Computed values

Within r2SCAN, polar orthorhombic (Pca21) Hf0.5Zr0.5O2 with Ba on 3.12% of the cation sites and compensating vacancies on 1.56% of the O sites ((111) film at -3% biaxial strain, one quasi-random Zr16Hf15BaO63 cell, lowest unconstrained path found for polarization reversal in 32 formula units) (remark: not checked against measurements) is found to have a transition-state energy for polarization switching, relative to the initial polar state of 22.6 meV per formula unit. o-ZrO2 (Pca2₁, polar) with 1.56% of O sites vacant and uncompensated ((001) film at -2% biaxial strain, Zr32O63 cell, lowest unconstrained path found for polarization reversal in 32 formula units) was studied in r2SCAN (remark: not checked against measurements; the path passes a structure below both polar states; a path that begins at a vacancy wasn't tried), where its transition-state energy for polarization switching, relative to the initial polar state equals 28.7 meV per formula unit.